Simulation summary

| formula | space group | system | functional | remark | surface energy [J/m²] |
|---|---|---|---|---|---|
| LaDyO$_{3}$ (lanthanum dysprosium oxide) | Pnma, No. 62 | (100) surface plane | r²SCAN | - | 1.1 |
| LaNbO4 | C2/c | (12-1) surface | r²SCAN+rVV10 | - | 1.1 |
| CaPbS$_{2}$ (calcium lead sulfide) | I4$_{1}$/amd, No. 141 | (101) surface plane | r²SCAN+rVV10 | - | 0.6 |
| Tl6Cd2Br3Cl7 | Pm | (10-3) surface | r²SCAN+rVV10 | - | 0.3 |
| Ba$_{10}$Ga$_{4}$O (barium gallium oxide) | I222, No. 23 | (310) surface plane | r²SCAN+rVV10 | perhaps lowered by a distortion | 0.4 |
| intermetallic Ti$_{2}$CoAl$_{3}$ | R$\bar{3}$m, No. 166 | (12$\bar{3}$2) surface plane | r²SCAN | - | 2.0 |
| YNi2 | P6/mmm | (0001) surface, no spin | LDA | - | 1.9 |
| Dy$_{3}$SbO$_{6}$ | I2$_{1}$3, No. 199 | (211) surface plane | r²SCAN | - | 1.1 |
| Sr$_{2}$BeTiO$_{5}$ (strontium beryllium titanium oxide) | Imma, No. 74 | (011) surface plane | r²SCAN | - | 1.1 |
| PdF$_{4}$ (palladium fluoride) | Fdd2, No. 43 | (011) surface plane | r²SCAN+rVV10 | may be polar | 0.5 |
| Ca$_{2}$Lu$_{3}$GaSi$_{2}$O$_{12}$ | I4$_{1}$/acd, No. 142 | (101) surface plane | r²SCAN | may be polar | 1.8 |
| CuGe$_{4}$Te$_{4}$ | P$\bar{4}$3m, No. 215 | (210) surface plane | r²SCAN | perhaps lowered by a distortion | 0.2 |
| Ti$_{2}$W$_{2}$AlC$_{3}$ (titanium tungsten aluminum carbide) | P6$_{3}$/mmc, No. 194 | (10$\bar{1}$2) surface plane | r²SCAN | - | 2.3 |
| intermetallic MnFe$_{4}$Ga | P$\bar{1}$, No. 2 | (01$\bar{2}$) surface plane | r²SCAN | - | 2.1 |
| intermetallic Pd$_{3}$Au$_{3}$Zn$_{2}$Al$_{4}$ | P$\bar{3}$m1, No. 164 | (01$\bar{1}$4) surface plane | r²SCAN | - | 1.1 |
| intermetallic HfZnGaAl | Pmmm, No. 47 | (001) surface plane | r²SCAN | - | 1.7 |
| Al$_{2}$CS | C222, No. 21 | (110) surface plane | r²SCAN | may be polar | 1.6 |
| Fe2AsP3 | Pm | (110) surface, no spin | r²SCAN+rVV10 | may be polar | 1.9 |
| Ba$_{24}$RhSb$_{5}$I$_{30}$ | C2/m, No. 12 | (001) surface plane | r²SCAN | - | 0.1 |
| Zr$_{3}$C (zirconium carbide) | R$\bar{3}$m, No. 166 | (0001) surface plane | r²SCAN | - | 1.7 |
| intermetallic Ni$_{9}$Pt$_{7}$ | R$\bar{3}$m, No. 166 | (02$\bar{2}$1) surface plane | r²SCAN | - | 2.0 |
| double perovskite LiLa$_{2}$SbO$_{6}$ | - | (011) surface plane | r²SCAN | - | 1.0 |
| Ta$_{2}$C (tantalum carbide) | P6$_{3}$mc, No. 186 | (10$\bar{1}$2) surface plane | PBEsol | - | 3.4 |
| Ba$_{2}$CdTi$_{2}$O$_{7}$ (barium cadmium titanium oxide) | P$\bar{4}$2$_{1}$m, No. 113 | (102) surface plane | r²SCAN | - | 0.8 |